Formula, Space group, Case, Functional, Remark, Result
"a 2-atom In cluster on 4H-SiC(0001), with one H on each top Si atom", -, "lowest form found, unreacted with the surface", rev-vdW-DF2, the same calculation in r2SCAN+rVV10 missed its lab check, binding energy per atom against isolated adatoms (positive if bound) 0.51 eV; energy to detach one atom as an isolated adatom 1.02 eV; binding energy per atom against free atoms (positive if bound) 0.92 eV
solid Mn(hfac)2(C3H6O)2 (C3H6O has SMILES CC(C)=O), -, "molecular crystal, space group Cc, an ordered model of a disordered crystal", r2SCAN+rVV10//rev-vdW-DF2, the same calculation in rev-vdW-DF2 missed its lab check on differences between like compounds; melting and decomposition are ignored; a very soft mode may overstate the entropy and pressure, log10 of the vapor pressure in Pa (25 °C) -8.4; log10 of the vapor pressure in Pa (75 °C) -4.0; log10 of the vapor pressure in Pa (125 °C) -0.8; log10 of the vapor pressure in Pa (175 °C) 1.7; sublimation temperature at a vapor pressure of 1 Torr 459 K
wurtzite AlN, P63mc, "Pt on Al's site, charge 0, spin 3/2, about C3v symmetry, nucleus: N with 3 Al at 1.87 Å and 1 Pt at 2.10 Å, 2.1 Å from the atom with the most spin", r2SCAN on HSE06 geometries, -, quadrupole coupling eQVzz/h of ¹⁴N 2.52 MHz; net spin on the atom (in its Voronoi cell) 0.267 electrons
Me-amd⁺ (rearranged) + Pd(OH) + 2 e⁻ dissociative-ionization channel of e⁻ + Pd(OH)(Me-amd) in the gas phase, -, "Me-amd: N,N'-dimethylacetamidinato", r2SCAN-D4//ωB97X-D3(BJ), not checked against measurements, thermochemical threshold energy at 0 K 11.22 eV
aqueous Zr–O cleavage reaction between NH₂OH (reacting at its O site) and Zr(OH)₃-OZr(OH)₃ (a molecular model of ZrO₂), -, "3 extra explicit H2O, [etchant] = 1 M, incoming ligand coordinates to the metal first", ωB97M-V/SMD//B3LYP-D4, "this method missed its lab check; in ωB97M-V/SMD it lies below a neighboring minimum, so is no barrier from that side; includes the metal's uptake of water; the metal may hold too few waters; forms with a further bridge, which can be much lower, were left out", "Gibbs energy of the first transition state relative to the separated reactants (Zr-O forms and H transfer, 25 °C) -52.1 kJ/mol"
α-cristobalite SiO₂(101) surface with 4.9 single silanol groups per nm², -, "band of the Si-O stretch of OH bonded to Si (mixed with the bend of OH bonded to Si; motion of the slab's own bonds; one mode per cell) at the reacting site before the step O-Hf(OMe)3* → O-HfH(OMe)2* + H2C=O (earlier: Hf(OMe)4 monomer binds at O-H and loses OMe as MeOH), cell area 1.6 nm²", rev-vdW-DF2, not checked against measurements, "infrared intensity (per cell, field normal to the surface) 0.0 km/mol"
BiSbTe3, P2/m, "interstitial Mn, an ordered alloy", r2SCAN+rVV10 with HSE06 band edges, a lower state may be missing; a further charge may be stable; this method missed its lab check, highest stable charge 2 e; lowest stable charge 1 e
bond-breaking step N₂O* → N₂* + oxygen adatom on molybdenum (110) with a preadsorbed CH₂CHCH₂ density of 2.7 nm⁻², -, surface cell area 1.12 nm², rev-vdW-DF2, not checked against measurements; an adsorbed state may be short-lived; it may split as it lands, reaction energy (each species adsorbed separately) -3.05 eV
MoP, P6̄m2, "P-site Si (Si_P), rich limits from the elemental reference phases or the onset of spontaneous vacancy formation, neglecting secondary compound phases", optB86b-vdW on r2SCAN geometries, not checked against measurements, "solution energy (Mo-rich, Si from bulk Si) -0.64 eV; solution energy (P-rich, Si from bulk Si) 0.73 eV"
reactant complex of the gas-phase protolysis Ti(N(CH3)2)2Cl2 + CH3OH → Ti(N(CH3)2)2(CH3O)Cl + HCl, -, spin multiplicity 1, PBE0-D3(BJ)//ωB97X-D3(BJ), not checked against measurements, enthalpy at 298 K relative to the separated reactants -35.5 kJ/mol
2H-MoS2, P63/mmc, "C on S's site next to F on S's site, 2H polytype, at the measured lattice, charge -1, Cs symmetry, local vibrational mode: the highest of 4", HSE06, -, harmonic wavenumber 747 cm-1
amorphous Al3O3N, -, "reaction Al-N + NH3 → Al-NH2 + H-N of one molecule with one Al-N bond, at one 1.91 Å bond picked as typical, with the attacked Al bonded to 1 O and 3 N, and the leaving N to 4 Al at angles of 87°, 113° and 114° to the bond", PBE0-D3(BJ) on r2SCAN+rVV10 geometries, "barely checked against measurements; a learned potential made the glass; other bonds change too; probably about 0.2 eV too low, to judge by coupled cluster on molecules; the search is unsure in glasses with a metal; the attacked bond doesn't fully break", transition-state energy (relative to the free gas and the empty glass) 3.21 eV
gas-phase ligand exchange WH2Cp2 + AlI3 → WHCp2I + AlHI2, -, -, PW6B95-D3(BJ)//ωB97X-D3(BJ), not checked against measurements, reaction enthalpy at 298 K 48.4 kJ/mol
titanium diboride, "P6/mmm, #191", potassium-on-titanium substitution, optB86b-vdW on r2SCAN geometries, not checked against measurements; may not be converged with the cell's size, solution energy (against bulk K and bulk Ti) 9.13 eV
W on Zn's site with added H near the interface of amorphous HfO2 on amorphous InGaZn4O7, -, 2.7 Å into the amorphous InGaZn4O7 from interface 1, HSE06, one site in one model, "net spin moment (charge state +2) 1 μB; largest Hirshfeld spin of one atom, on W (charge state +2) 0.79 μB"
W₂C, P3̄1m, "vacancy-assisted Li migration, W-substitutional, in a pair with V_W, rich limits at Δμ_i = 0 or zero vacancy formation energy, whichever is reached first, without other compounds", PBEsol on r2SCAN geometries, the same calculation in r2SCAN missed its lab check; diffusion in real samples may be far faster, activation energy of diffusion with equilibrium vacancies (W-rich) 4.87 eV; activation energy of diffusion with equilibrium vacancies (C-rich) 4.76 eV
amorphous ternary oxide containing gallium and zinc in a mole ratio of 1 to 2, -, "O atom (bonded to 2 Ga and 1 Zn at 1.85 to 2.02 Å), sample 5, generated by quenching, no defect introduced", LAK on r2SCAN geometries, such values missed their lab check; a learned potential made the glass, quadrupole coupling C_Q of ¹⁷O -3.84 MHz
"one Au atom on free-standing single-layer 1H-MoS₂ with 2 S vacancies at nearest separation across the two faces, at +6% (tensile) biaxial strain", -, "adsorbed state, 79-atom supercell of the sheet", HSE06+rVV10 on r2SCAN+rVV10 geometries, -, highest filled level relative to the vacuum (on the atom's side) -6.01 eV; lowest empty level relative to the vacuum (on the atom's side) -5.24 eV
added Ru atom in a-MgAl₂O₄, -, "in charge state +1, E_F = (E_VBM + E_CBM)/2, averaged over the most favourable site per cell", PBEsol on r2SCAN geometries, not checked against measurements; a learned potential made the glass, solution energy (against bulk Ru) 4.80 eV; solution energy (against a free Ru atom) -2.97 eV
"hydroxylated (010) surface of β-Ga₂O₃, with terminal and bridging OH at 5.8 and 5.8 nm⁻² respectively", -, "etch step *Ga + *OH + HI(g) → *Ga-I + H2O(g) (HI turning OH into H2O), 1.37 nm² surface cell", r2SCAN+rVV10, -, "change in the cell's outward dipole (after the step, with any gaseous product gone, from the surface before the step) -0.39 e Å"
unmodified MgO (100) surface, -, "ordered monolayer of the carboxylic acid C5H10O2 (R-COOH → RCOO* + H*, R = butyl, H* on a surface anion), coverage 3.79 molecules nm⁻², 1 per surface cell", BEEF-vdW on rev-vdW-DF2 geometries, not checked against measurements, "reaction energy per molecule (from the uncoated surface and the gas, negative if favourable) -1.38 eV"
amorphous ternary oxide containing indium and gallium in a mole ratio of 1 to 1, -, "O atom (bonded to 2 In and 1 Ga; 3.73 Å from the defect) at an O vacancy holding two H (charge +2; as one H on metal and a hydroxyl; the missing O was bonded to 2 In and 1 Ga; nearest metals Ga at 1.8 Å, In at 2.3 Å, In at 2.9 Å, In at 3.7 Å and Ga at 3.7 Å)", r2SCAN, such values missed their lab check; a learned potential made the glass, quadrupole coupling C_Q of ¹⁷O 4.81 MHz; field-gradient asymmetry η 0.41
monoclinic HfO₂, P2₁/c, "Y-Mg pair (Y_Hf–Mg_Hf), charge state -1", r2SCAN, such values missed their lab check, "initial-state O 1s binding-energy shift from the perfect crystal (one atom 1.4 Å from the defect's centre) -0.81 eV; initial-state O 1s binding-energy shift from the perfect crystal (one atom 1.7 Å from the defect's centre) 1.90 eV; initial-state O 1s binding-energy shift from the perfect crystal (one atom 2.5 Å from the defect's centre) -0.52 eV; initial-state O 1s binding-energy shift from the perfect crystal (one atom 2.7 Å from the defect's centre) -0.66 eV; initial-state O 1s binding-energy shift from the perfect crystal (one atom 2.9 Å from the defect's centre, the lower in value of 2 sorts there) -0.33 eV; initial-state O 1s binding-energy shift from the perfect crystal (one atom 2.9 Å from the defect's centre, the higher in value of 2 sorts there) 2.24 eV"
the gas-phase abstraction Ru(CH2CHCHCH2)(PhEt) + F → Ru(cyclo[C(CHCH3)CHCHCHCHCH])(CH2CHCHCH2) + HF, -, PhEt: ethylbenzene, transition-state theory with Eckart tunneling on ωB97M-V//ωB97X-D3(BJ), "not checked against measurements; in ωB97M-V at 300 °C it's limited by collisions, so only an upper bound; overstated, as the saddle lies below the reactants", "log10 of the rate constant in cm³ molecule⁻¹ s⁻¹ (100 °C, high-pressure limit) -9.3; log10 of the rate constant in cm³ molecule⁻¹ s⁻¹ (200 °C, high-pressure limit) -9.2; log10 of the rate constant in cm³ molecule⁻¹ s⁻¹ (300 °C, high-pressure limit) -9.2; log10 of the rate constant in cm³ molecule⁻¹ s⁻¹ (400 °C, high-pressure limit) -9.2"